Simulation summary

Compound; Case; Functional; Remark; Result
amorphous Ga-Zn oxide (Ga:Zn = 1:2); "Zn atom (bonded to 4 O; 3.85 Å from the defect) at an O vacancy holding one H (charge -1; as H on metal; the missing O was bonded to 1 Ga and 3 Zn; nearest metals Zn at 1.7 Å, Ga at 1.9 Å, Zn at 1.9 Å, Zn at 2.0 Å and Zn at 3.5 Å)"; r2SCAN; "such values missed their lab check; a learned potential made the glass; it may ionize in a larger cell; metals trap two of the electrons, and in HSE06 such forms are almost never as stable as charge +1; the sign means little, as η is near 1"; "⁶⁷Zn NMR quadrupolar coupling parameter C_Q 39.3 MHz; EFG asymmetry parameter η 0.98"
the gas-phase dissociative electron attachment e⁻ + TiCl4(PH3) → TiCl3(PH3) + Cl⁻; -; CCSD(T)//ωB97X-D3(BJ); "not checked against measurements; some of this molecule's thresholds have a large triples correction"; thermodynamic threshold (T = 0 K) -0.11 eV